DFT results

According to PBEsol, Cd₆SeTe₅ (space group P4̄m2) has a me* of 0.05 m₀.
According to LDA, ScRhAu₂ (space group P4/mmm) (uniaxial [110] strain of -3%) (remark: doubtful) has a strain energy of 9.965 meV per atom.
At the HSE06 level, Al₅P₂AsN₂ (space group I4̄m2) (pressurized to 1.5 GPa) shows a calculated Eg (direct) of 2.498 eV.
According to LDA, HgMg₃Te₄ (space group Amm2) (uniaxial [001] strain of -1%) has a V/N of 33.2 Å3/atom.